Calculated properties

With LAK on r²SCAN geometries, we obtain for an O atom (bonded to 1 In and 3 Zn; 3.01 Å from the defect) at an O vacancy (charge 0; the missing O was bonded to 2 In and 2 Zn; nearest metals In at 1.5 Å, Zn at 2.0 Å, In at 2.5 Å, Zn at 2.5 Å and Zn at 3.3 Å) in non-crystalline In-Zn oxide of metal composition In:Zn = 1:5 (remark: such values missed their lab check; a learned potential made the glass; includes a lasting rearrangement of the glass) a ¹⁷O quadrupole coupling constant (C_Q) of -2.07 MHz.

Calculations on a substitutional selenium atom in cubic diamond (carbon) (charge -1, spin 1/2, about Cs symmetry, nucleus: Se with 4 C at 1.84 to 1.87 Å, part of the defect and with the most spin) with PBEsol on HSE06 geometries (remark: this charge is never the stable one; probably depends on the cell's size) yield a N↑ − N↓ in the atom's Voronoi cell of 0.165 electrons.

Calculations on the reaction Si(CH3)(N(CH3)2)* → N(CH3)2* + SiCH3* on W(110) with harmonic transition-state theory on optB88-vdW//rev-vdW-DF2 (remark: the same calculation in rev-vdW-DF2 missed its lab check on barriers) yield a lg(k_fwd/s⁻¹) at 200 °C of 6.0, a lg(k_fwd/s⁻¹) at 300 °C of 7.3, a lg(k_fwd/s⁻¹) at 400 °C of 8.3 and a log₁₀(k_−1/s⁻¹), reverse step, per site with θ = 1 for each reacting adsorbate, T = 300 °C of 1.8.

With rev-vdW-DF2, we obtain for the band of the Si-O stretch of OH bonded to Si (mixed with the bend of OH bonded to Si; motion of the slab's own bonds; the lower in wavenumber of 2 such; one mode per cell) at the reacting site before the step Zr-O-H* + HfCl4 → Zr-O-HfCl3* + HCl (earlier: ZrCl4 binds at O-H and loses Cl as HCl, then H2O replaces the grafted group's Cl with OH, releasing HCl (three times)) on α-cristobalite SiO2(101) with 4.9 single silanols per nm² (1.6 nm² cell) an average length of the stretching bonds of 1.641 Å.

With DFT-r2SCAN, we obtain for a Ga atom (bonded to 5 O; 3.49 Å from the defect) at interstitial H (charge +1; as a hydroxyl; nearest metals Ga at 2.5 Å, Ga at 2.5 Å, Ga at 2.7 Å, Ga at 2.9 Å and Ga at 3.1 Å) in Ga2O3 (amorphous) (remark: such values missed their lab check; a learned potential made the glass; the sign means little, as η is near 1) a ⁷¹Ga quadrupolar coupling constant C_Q of 19.1 MHz and an asymmetry ηQ of the quadrupole coupling tensor of 0.99.

With r²SCAN ΔSCF on r²SCAN+rVV10 geometries, we obtain for a C atom (bonded to 2 H, N and C; C-N 1.49 Å, C-C 1.52 Å) of intact adsorbed SiH2(NEt2)2 on pristine (0001) facet of β-phase Si3N4 (areal coverage of 0.67 per square nanometer) (remark: not checked against measurements; the surface is metastable, as it has a lower form; partly dissociated, with a bond stretched by over 18%; at best metastable, as a reacted form is lower) a ΔEB(C 1s) relative to gas-phase bis(diethylamino)silane (C bonded to 2 H, N and C) of -0.37 eV, an initial-state part of the C 1s shift (relative to C bonded to 2 H, N and C in gaseous SiH2(NEt2)2) of 0.80 eV and a final-state (screening) part of the C 1s shift (relative to C bonded to 2 H, N and C in gaseous SiH2(NEt2)2) of -1.17 eV.

With rev-vdW-DF2, we obtain for the band of the bend of CH bonded to two C (the 7th highest in wavenumber of 7 such; one mode per cell) at the reacting site after the step Si-H* + CoCp2 → Si-C5H5* + CoH(C5H5) on Si(100)-(2×1), with one H on each dimer atom (1.2 nm² cell) (remark: not checked against measurements; the product may have lower forms) an infrared intensity I⊥ (per cell, field perpendicular to the surface plane) of 1.2 km/mol.

Calculations on an O atom (bonded to 2 In and 1 Ga; 2.77 Å from the defect) at interstitial H (charge -1; as H on metal; nearest metals In at 1.8 Å, In at 2.0 Å, In at 3.0 Å, In at 3.4 Å and Ga at 3.5 Å) in non-crystalline In-Ga oxide of metal composition In:Ga = 2:1 with DFT-r2SCAN (remark: such values missed their lab check; a learned potential made the glass; usually not the lowest form at this charge; includes a lasting rearrangement of the glass) yield a ¹⁷O quadrupole coupling constant (C_Q) of 4.58 MHz and an asymmetry ηQ of the quadrupole coupling tensor of 0.42.

With TASK, we obtain for Ti on Si's site with added H near the interface of HfO2/SiO2 on Si0.75Ge0.25(001) strained to Si (3.2 Å into the Si0.75Ge0.25 from interface 1, the upper (001) face of Si0.75Ge0.25 against SiO2) (remark: one site in one model; the passivant doesn't stay bonded at the defect; includes a wider rearrangement of the stack; not checked against measurements) a Fermi level position above the Si0.75Ge0.25 VBM where the stable charge state changes between +1 and 0 of 0.23 eV, a Fermi level position above the Si0.75Ge0.25 VBM where the stable charge state changes between +1 and -1 of 0.19 eV and a Fermi level position above the Si0.75Ge0.25 VBM where the stable charge state changes between 0 and -1 of 0.16 eV.

With DFT-HSE06, we obtain for bromine incorporated on the arsenic sublattice in luzonite Ga0.75Al0.25As (atomically ordered alloy) (remark: a further charge may be stable) a highest stable charge state of 2 e and a lowest stable defect charge state of 0.00 e.

Calculations on C on O's site near the interface of amorphous Al2O3 on β-Ga2O3(-201) (3.4 Å from interface 1 on the β-Ga2O3 side) with DFT-r2SCAN (remark: one site in one model; one charge is only metastable; the same calculation in HSE06 missed its lab check) yield a Fermi-level position of the -1/-2 charge-state crossover above the β-Ga2O3 VBM of 3.17 eV.

Calculations on the gas-phase reaction of Ta(N(CH3)2)5 with H2O2 to form Ta(N(CH3)2)4(OOH) and HN(CH3)2 with ωB97X-D3(BJ) yield an activation entropy at 298 K and 1 bar relative to the separated reactants on the singlet surface of -186.4 J/(mol K) and a change in zero-point energy on going from the free reactants to the singlet transition state of 1.2 kJ mol⁻¹.